rhombohedral Li2Hf2IrPtAlSn in R3m, temperature: 300, doping: 20 | scattering in proportion to the density of states in r2SCAN with spin-orbit coupling | thermopower at room temperature for electron doping of 10²⁰ cm⁻³ in the DOS scattering model: -330 μV K⁻¹ | thermopower at p = 10²⁰ cm⁻³ and T = 300 K with a scattering rate proportional to the density of states: 235 μV K⁻¹
orthorhombic Cs2ZnSn in Cmcm, temperature: 300, doping: 20 | scattering in proportion to the density of states in r2SCAN with spin-orbit coupling | thermopower at room temperature for electron doping of 10²⁰ cm⁻³ in the DOS scattering model: -53 μV K⁻¹ | thermopower at p = 10²⁰ cm⁻³ and T = 300 K with a scattering rate proportional to the density of states: 95 μV K⁻¹